Task: estimate the r²SCAN molecular dynamics result for the recoil ejection of HF from the surface of amorphous SiO2 with free surface OH in reconstructed form, with HF added at 5.5 per nm² (single trajectory, 1.144 eV kick to the whole HF along the outward normal, not covalently bound, F 2.78 Å below the topmost atom, 1.45 nm² surface cell at 0 K) (remark: may be off, as the trajectory didn't conserve energy well; a learned potential made the glass).
Answer: E_kin,⊥(HF) at t = 16.3 fs 1.03 eV, E_kin,⊥(HF) at t = 32.8 fs 0.93 eV, E_kin,⊥(HF) at t = 49.3 fs 0.81 eV, E_kin,⊥(HF) at t = 68.8 fs 0.69 eV, E_kin,⊥(HF) at t = 88.3 fs 0.59 eV and E_kin,⊥(HF) at t = 109.3 fs 0.48 eV